DFT results

| crystal | symmetry | case | theory | typical spacing from one rhodium atom to the closest other rhodium atom [angstrom] | typical distance d(Rh–Co) to the closest Co atom [angstrom] | typical distance d(Rh–Si) to the closest Si atom [angstrom] | typical spacing from one cobalt atom to the closest other cobalt atom [angstrom] | typical distance d(Co–Si) to the closest Si atom [angstrom] | typical spacing from one silicon atom to the closest other silicon atom [angstrom] |
|---|---|---|---|---|---|---|---|---|---|
| CoSi2 | Fm-3m | randomly distributed substitutional Rh on Co sites, 36% of Co sites, equivalent to 12.1 per 100 total lattice sites | GGA-PBEsol | 3.69 | 3.77 | 2.40 | 3.74 | 2.28 | 2.58 |